| compound | symmetry | theory | density of electronic states g(E) within roughly 0.2 eV on either side of the Fermi level [states/eV per atom] |
|---|---|---|---|
| tetragonal Ni₃Rh₅ | P4/mmm, No. 123 | PBEsol | 1.704 |